Relaxed structures from a DFT study of interstitial O near the interface of orthorhombic Hf0.5Zr0.5O2(100) on amorphous Al2O3

They can include metastable forms and reference structures, such as a clean host or a free molecule. Learned potentials proposed many of the starting structures, and made any amorphous part.

A periodic cell (Al108Hf50O363Zr50, charge -2), relaxed in HSE06:
571
Lattice="11.3553 11.343 0 -11.2586 11.343 0 0 0 24.4208" pbc="T T T"
O -4.153 15.304 0.044
O 7.156 15.292 0.033
O -7.703 8.169 0.115
O 3.616 8.174 0.123
O -3.764 8.656 0.103
O 7.534 8.67 0.112
O -6.835 10.785 0.099
O 4.469 10.785 0.099
O -5.064 12.944 0.088
O 6.242 12.936 0.09
O 1.375 3.391 0.165
O -2.685 6.091 0.168
O 1.413 14.721 0.17
O -6.561 15.84 0.234
O 4.746 15.831 0.228
O -2.637 17.442 0.176
O -1.235 10.058 0.399
O 10.072 10.065 0.402
O -0.177 6.449 0.516
O -9.507 10.984 0.524
O 1.791 10.979 0.53
O -2.275 13.525 0.508
O 9.048 13.524 0.524
O -0.132 17.789 0.529
Zr -4.903 11.115 0.938
Zr 6.41 11.105 0.936
Zr -2.445 4.234 1.148
Zr 4.143 6.386 1.063
Zr -9.354 12.979 1.127
Zr 1.953 12.971 1.133
Zr 4.185 17.724 1.052
Zr -0.205 8.299 1.232
Zr -2.396 15.586 1.151
Zr -0.161 19.645 1.229
Hf 1.074 5.061 1.422
Hf 1.119 16.399 1.424
Hf -3.758 7.198 1.5
Hf -8.066 9.729 1.456
Hf 3.243 9.733 1.464
Hf -5.723 14.389 1.465
Hf 5.581 14.383 1.463
Hf -3.704 18.553 1.51
Hf -1.393 11.953 1.555
Hf 9.919 11.952 1.557
O -7.487 13.177 1.797
O 3.818 13.172 1.801
O -3.16 10.958 1.955
O 8.147 10.96 1.966
O -0.664 4.061 2.084
O 1.536 8.609 2.075
O -0.618 15.392 2.082
O 1.577 19.954 2.079
O -5.387 6.174 2.232
O 5.927 6.184 2.239
O -1.861 7.918 2.416
O -1.812 19.267 2.429
O 0.415 1.144 2.49
O 2.796 5.646 2.527
O -6.224 10.219 2.458
O 5.085 10.217 2.464
O 0.46 12.486 2.493
O 2.84 16.989 2.526
O -3.956 14.761 2.559
O 7.347 14.755 2.554
O -7.457 8.004 2.727
O 3.854 8.007 2.74
O -5.21 12.569 2.702
O 6.094 12.566 2.707
O 1.622 3.407 2.786
O -2.947 5.665 2.793
O 1.666 14.748 2.794
O -2.894 17.014 2.804
O -0.764 10.295 2.884
O -0.712 21.639 2.888
O 0.382 6.426 3.087
O -4.213 8.549 3.082
O 7.098 8.55 3.105
O -8.66 10.951 3.113
O 2.646 10.955 3.117
O 0.426 17.759 3.103
O -1.864 13.122 3.211
O 9.445 13.12 3.217
O -6.378 15.3 3.213
O 4.922 15.294 3.211
Zr -2.526 9.652 3.701
Zr 8.789 9.657 3.715
Zr -6.916 11.983 3.72
Zr 4.392 11.982 3.728
Zr -0.161 2.892 3.778
Zr 2.111 7.436 3.792
Zr -0.117 14.238 3.784
Zr 2.157 18.778 3.788
Zr -4.723 5.13 3.861
Zr -4.669 16.479 3.869
Hf 3.074 4.091 4.114
Hf -1.422 6.368 4.068
Hf -5.982 8.657 4.076
Hf 5.328 8.657 4.094
Hf -10.503 10.899 4.106
Hf 0.799 10.901 4.108
Hf -3.699 13.194 4.077
Hf 7.607 13.185 4.075
Hf 3.118 15.434 4.118
Hf -1.375 17.718 4.085
O -3.567 11.129 4.62
O 7.735 11.121 4.637
O -8.064 13.374 4.624
O 3.241 13.374 4.631
O -1.282 4.343 4.665
O -5.853 6.626 4.695
O 5.456 6.625 4.704
O 0.962 8.87 4.653
O -1.239 15.691 4.669
O 1.007 20.21 4.661
O 0.156 1.288 5.122
O 2.42 5.834 5.121
O -2.082 8.105 5.075
O -6.611 10.399 5.102
O 4.697 10.398 5.118
O 0.203 12.634 5.126
O 2.465 17.18 5.126
O -2.036 19.454 5.099
O -4.314 14.886 5.18
O 6.991 14.879 5.172
O 1.326 3.552 5.406
O -3.201 5.828 5.364
O -7.745 8.133 5.372
O 3.567 8.131 5.388
O -5.441 12.646 5.372
O 5.863 12.642 5.378
O 1.372 14.899 5.419
O -3.154 17.182 5.388
O -0.909 10.374 5.457
O -0.866 21.716 5.459
O -0.166 6.582 5.796
O -4.661 8.875 5.763
O 6.636 8.869 5.805
O -9.203 11.105 5.823
O 2.103 11.104 5.828
O -2.406 13.385 5.821
O 8.9 13.378 5.822
O -6.898 15.656 5.832
O 4.404 15.654 5.831
O -0.124 17.929 5.819
Zr -2.552 4.086 6.407
Zr 4.237 6.374 6.412
Zr -0.293 8.636 6.412
Zr -4.788 10.906 6.382
Zr 6.514 10.907 6.403
Zr -9.304 13.137 6.408
Zr 2 13.137 6.414
Zr -2.504 15.437 6.42
Zr 4.28 17.718 6.405
Zr -0.247 19.982 6.421
Hf 0.972 5.153 6.721
Hf -3.534 7.427 6.689
Hf -8.045 9.707 6.736
Hf -1.281 11.965 6.735
Hf 10.03 11.965 6.735
Hf -5.76 14.227 6.746
Hf 5.54 14.224 6.743
Hf 1.017 16.5 6.739
Hf -3.483 18.776 6.729
Hf 3.263 9.71 6.75
O -5.218 6.268 7.229
O -0.719 4.002 7.299
O 6.087 6.283 7.255
O 1.538 8.61 7.302
O -2.993 10.843 7.307
O 8.315 10.838 7.328
O -7.476 13.085 7.299
O 3.828 13.079 7.306
O -0.673 15.351 7.305
O 1.584 19.957 7.314
O 0.46 1.126 7.723
O 2.741 5.681 7.698
O -1.777 7.952 7.741
O 0.506 12.466 7.728
O 7.31 14.764 7.738
O 2.786 17.03 7.709
O -6.255 10.223 7.765
O 5.052 10.22 7.797
O -3.993 14.777 7.751
O -1.724 19.313 7.783
O -2.848 5.677 7.966
O -7.397 7.97 7.978
O 3.903 7.972 8.009
O -5.113 12.515 8.036
O 6.186 12.508 8.04
O -2.798 17.036 7.995
O 1.619 3.402 8.051
O -0.674 10.212 8.054
O 1.658 14.754 8.07
O -0.611 21.562 8.053
O 0.401 6.316 8.432
O -4.136 8.54 8.385
O 7.178 8.529 8.462
O -8.611 10.827 8.489
O 2.692 10.833 8.496
O -1.847 13.146 8.472
O 9.459 13.13 8.475
O -6.346 15.342 8.482
O 4.951 15.341 8.479
O 0.439 17.653 8.467
Zr -0.184 2.865 9.047
Zr -4.664 5.166 8.992
Zr 2.137 7.392 9.013
Zr -6.859 11.935 9.049
Zr -4.616 16.519 9.017
Zr 2.19 18.745 9.019
Zr -2.491 9.709 9.099
Zr 8.856 9.722 9.113
Zr 4.435 11.941 9.059
Zr -0.151 14.232 9.06
Hf -1.401 6.389 9.335
Hf -10.465 10.802 9.318
Hf 0.824 10.831 9.301
Hf 3.117 4.002 9.371
Hf -5.904 8.599 9.378
Hf 5.398 8.583 9.421
Hf -3.642 13.215 9.419
Hf 7.66 13.198 9.419
Hf 3.159 15.36 9.386
Hf -1.358 17.744 9.386
O 5.383 6.543 9.824
O -5.905 6.555 9.789
O 0.971 8.829 9.923
O -1.208 4.376 9.983
O -3.556 11.209 9.957
O 7.72 11.182 9.986
O -8.043 13.316 9.954
O 3.241 13.324 9.951
O -1.203 15.72 9.991
O 0.996 20.156 9.952
O 2.469 5.736 10.227
O 2.526 17.103 10.245
O 0.216 1.191 10.288
O 0.252 12.559 10.286
O -4.209 14.959 10.331
O 7.105 14.953 10.309
O -1.948 8.117 10.384
O -6.518 10.35 10.441
O -3.211 5.899 10.517
O 4.744 10.345 10.501
O -1.937 19.47 10.457
O -7.756 8.098 10.617
O -0.987 10.446 10.644
O 10.306 10.436 10.645
O -3.188 17.255 10.552
O 1.319 3.481 10.707
O 3.542 8.065 10.671
O -5.501 12.713 10.717
O 5.791 12.707 10.718
O 1.355 14.858 10.744
O -4.399 8.924 10.892
O 6.796 8.916 11.014
O 8.95 13.385 11.143
O -0.158 6.621 11.16
O -9.153 10.94 11.203
O 2.114 10.949 11.2
O -2.361 13.381 11.163
O -6.893 15.574 11.223
O 4.433 15.587 11.213
O -0.124 17.961 11.223
Zr -9.39 12.902 11.537
Zr 1.898 12.926 11.546
Zr -2.684 4.172 11.639
Zr 4.11 6.275 11.639
Zr -0.226 8.767 11.644
Zr 4.206 17.651 11.594
Zr -4.788 10.861 11.688
Zr 6.491 10.883 11.715
Zr -2.644 15.518 11.668
Zr -0.185 20.109 11.709
Hf 0.802 5.053 11.878
Hf -3.385 7.429 11.933
Hf 0.875 16.414 11.964
Hf -3.363 18.779 11.989
Hf 3.379 9.548 12.117
Hf -7.874 9.531 12.154
Hf -1.272 11.958 12.179
Hf 10.034 11.968 12.181
Hf -5.955 14.058 12.246
O -5.316 6.847 12.277
O 5.899 6.854 12.329
Hf 5.345 14.089 12.26
O -0.867 4.137 12.629
O 2.353 5.947 12.714
O -2.873 10.695 12.718
O 8.403 10.725 12.725
O -0.823 15.482 12.654
O 1.509 8.543 12.791
O -7.883 13.346 12.8
O 3.416 13.357 12.775
O 2.499 17.219 12.761
O 0.366 1.678 12.913
O 0.39 12.985 12.925
O 7.15 14.73 12.941
O 1.572 19.873 12.856
O -5.991 9.697 12.95
O -4.175 14.698 12.957
O -2.961 5.717 13.077
O -1.596 8.098 13.114
O -0.186 10.363 13.112
O -2.954 17.068 13.086
O -0.096 21.78 13.057
O -7.397 7.681 13.235
O 5.181 9.808 13.157
O -5.252 12.22 13.226
O 6.068 12.289 13.215
O -1.548 19.536 13.236
O 3.809 7.704 13.446
O 1.338 3.921 13.846
Al -5.647 7.86 13.815
O -3.87 8.234 13.82
O 7.355 8.237 13.835
O -1.904 1.997 13.902
Al -0.364 3.007 13.925
Al 5.608 7.792 13.898
O 2.854 10.439 13.908
O -1.868 13.335 13.926
Al -0.326 14.337 13.943
O 1.378 15.204 13.866
Al 2.101 7.162 14.047
O -8.41 10.366 13.981
Al 2.258 18.51 14.015
Al -2.651 9.531 14.092
Al 8.504 9.574 14.131
O 4.532 15.066 14.148
O -6.841 15.198 14.105
Al 2.872 2.999 14.179
Al 1.186 9.921 14.201
Al 2.924 14.3 14.212
Al 1.192 21.365 14.225
Al -3.39 14.072 14.389
Al 7.944 14.098 14.365
O 0.32 6.379 14.471
O 0.501 17.754 14.485
Al -3.621 5.786 14.716
O -5.381 6.075 14.749
Al -1.112 7.378 14.727
O 5.969 6.109 14.796
Al -3.49 17.191 14.765
Al -5.021 11.615 14.87
Al 6.302 11.776 14.871
Al -0.854 18.979 14.883
Al 4.18 9.945 15.029
Al 4.508 5.205 15.201
O 7.506 10.59 15.247
Al 4.593 16.432 15.24
O 1.554 8.426 15.29
Al -7.402 9.625 15.329
O -3.593 10.556 15.267
O 0.499 20.111 15.348
O -3.222 4.181 15.394
Al 0.974 4.955 15.399
O 2.763 5.81 15.35
O -1.285 9.082 15.393
O -3.18 15.529 15.4
Al 1.035 16.299 15.42
O 2.839 16.814 15.446
O 2.829 19.454 15.378
O -5.937 8.55 15.454
O 5.257 8.541 15.492
O -4.355 13.13 15.49
O 6.987 13.226 15.511
O 2.311 2.374 15.629
O -0.508 3.889 15.563
O 0.767 10.986 15.645
O -10.5 11.198 15.64
O 2.356 13.484 15.562
O -0.457 15.228 15.581
O -1.717 20.729 15.595
O -2.363 6.614 15.722
O -2.203 18.035 15.739
O -6.393 11.193 15.829
O 4.923 11.39 15.81
O 3.204 9.91 16.543
Al 1.703 12.259 16.507
Al -9.583 12.435 16.537
Al -0.188 21.338 16.515
Al -1.946 4.015 16.628
Al -0.303 9.977 16.592
Al -1.899 15.373 16.636
Al 8.354 10.252 16.814
O -8.235 9.972 16.866
O 4.466 4.917 16.951
Al -5.142 8.155 16.98
Al 6.132 8.184 17.001
Al 2.178 8.618 16.956
Al -3.114 10.323 16.951
O 4.596 16.224 17.003
Al 2.2 19.86 16.985
O -2.207 2.349 17.219
O 1.16 5.226 17.224
Al -3.958 13.334 17.176
Al 7.404 13.299 17.204
O -2.202 13.692 17.218
O -3.411 8.641 17.331
O 1.182 16.578 17.259
O -4.605 6.467 17.413
O 7.825 8.649 17.41
O -1.506 10.932 17.431
O -4.596 17.819 17.402
Al 2.92 5.641 17.476
Al 4.306 10.991 17.501
O 9.903 10.958 17.49
Al -7.022 11.062 17.544
Al 2.989 16.924 17.463
Al -2.733 6.883 17.66
O 7.442 11.605 17.738
Al -2.692 18.257 17.668
O 0.507 1.519 17.804
O 3.05 7.362 17.781
O 0.686 9.161 17.817
O -3.949 11.655 17.779
O 0.517 12.738 17.754
O -5.944 9.391 17.925
O 5.286 9.408 17.924
O 2.813 11.967 17.86
O -8.411 12.207 17.86
O -4.819 14.571 17.904
Al -5.29 16.221 17.898
Al 6.08 16.196 17.927
O 3.093 18.639 17.88
O 0.73 20.485 17.86
O -2.335 5.075 17.984
O 6.565 14.544 17.968
O -2.323 16.426 17.983
Al -1.157 1.246 18.144
Al -1.156 12.587 18.134
O -0.977 7.132 18.27
O -0.946 18.457 18.324
Al 0.209 5.829 18.605
Al 0.268 17.178 18.645
O -6.196 11.632 19.022
O 5.127 11.652 18.961
Al 1.682 12.399 19.188
Al -9.596 12.457 19.198
O 3.09 5.328 19.305
Al 0.032 8.32 19.318
O 3.124 16.616 19.314
Al 0.08 19.668 19.326
Al 6.967 11.399 19.434
O 1.194 6.977 19.511
Al -4.382 11.423 19.488
Al -6.329 9.176 19.597
Al 4.968 9.194 19.606
O 1.226 18.311 19.583
O -3.328 6.797 19.74
O -1.124 13.399 19.744
O -5.401 16.29 19.666
O 5.931 16.282 19.683
O -3.302 18.148 19.744
O -1.172 2.055 19.766
O 1.652 2.84 19.828
O -0.482 4.696 19.765
Al 3.035 7.224 19.761
O 3.195 9.175 19.847
O 1.684 14.136 19.785
O -0.447 16.024 19.773
Al 3.081 18.534 19.767
O -6.327 7.446 19.892
O 4.963 7.46 19.873
O -8.086 9.169 19.893
Al -2.245 16.477 19.947
Al -2.286 5.116 19.963
O -10.765 11.209 20.013
O 0.523 11.176 20.011
O -1.48 8.89 20.149
O -2.563 11.465 20.128
O 8.746 11.45 20.17
O -1.43 20.234 20.169
O -3.188 3.667 20.34
Al 3.031 3.879 20.272
O 6.364 9.999 20.348
O -6.827 14.182 20.343
O 4.48 14.156 20.325
O -3.154 15.024 20.32
Al 3.067 15.176 20.266
Al 0.024 3.154 20.41
Al -5.001 6.454 20.363
Al 6.291 6.461 20.354
O -4.935 9.992 20.368
Al 4.523 12.401 20.425
O 6.817 12.941 20.355
O -4.496 12.968 20.37
Al 0.075 14.488 20.404
Al 6.313 14.699 20.435
O -8.476 11.87 20.511
O 2.833 11.852 20.497
Al -6.803 12.425 20.458
Al -5.003 14.726 20.457
Al -2.706 13.284 20.648
Al -1.084 10.584 20.677
Al 10.246 10.586 20.672
Al 8.604 13.257 20.66
Al -9.256 10.233 20.75
Al 2.048 10.224 20.758
O 0.817 8.924 20.985
O 0.859 20.297 21
Al -2.367 19.034 21.144
Al -2.407 7.682 21.152
O -1.985 5.977 21.571
O -1.949 17.329 21.568
O 3.03 7.161 21.826
O 3.082 18.482 21.833
O 2.498 4.29 21.966
O -3.568 8.706 22.041
O 7.734 8.717 22.043
O -6.259 11.643 21.987
O 5.05 11.634 21.971
O 2.52 15.607 21.954
O 0.164 2.741 22.128
O -4.879 6.253 22.098
Al -5.002 10.283 22.115
Al 6.325 10.287 22.097
O 0.209 14.066 22.12
O -4.857 17.608 22.092
O -5.056 14.884 22.278
O 6.238 14.869 22.265
Al 0.262 8.101 22.419
O -8.534 10.088 22.434
O 2.777 10.084 22.428
O -1.023 10.545 22.43
O 10.291 10.549 22.435
O -2.562 13.401 22.419
O 8.743 13.395 22.433
Al 0.303 19.451 22.418
O 0.461 6.344 22.458
O 0.501 17.691 22.468
O -6.016 8.883 22.586
O 5.292 8.892 22.574
Al 2.12 5.896 22.666
Al 2.157 17.224 22.658
Al -7.723 8.539 22.798
Al 3.591 8.544 22.812
Al 1.748 2.966 22.91
O -1.449 7.97 22.905
Al 1.787 14.293 22.916
O -1.407 19.316 22.919
Al -4.715 7.776 23.123
Al 6.589 7.785 23.125
Al -7.634 11.477 23.105
Al 3.684 11.478 23.096
Al -1.255 5.986 23.297
Al -1.212 17.336 23.293
Al -1.156 2.454 23.439
Al -2.47 9.565 23.415
Al 8.844 9.575 23.412
O -3.901 10.848 23.411
O 7.409 10.854 23.409
O -8.559 12.934 23.387
O 2.745 12.922 23.388
Al -1.11 13.799 23.435
Al 7.275 13.845 23.356
Al -4.015 13.854 23.372
Al -5.214 16.336 23.414
Al 6.093 16.323 23.405
O -1.279 4.213 23.787
O 0.802 8.924 23.844
Al 0.229 10.662 23.834
O -1.236 15.559 23.783
Al 0.282 22.007 23.829
O 0.846 20.266 23.851
O -0.178 1.082 24.239
O -0.139 12.422 24.238
O -5.393 6.682 24.344
O 5.919 6.688 24.348
O 2.421 5.831 24.392
O 2.463 17.154 24.387
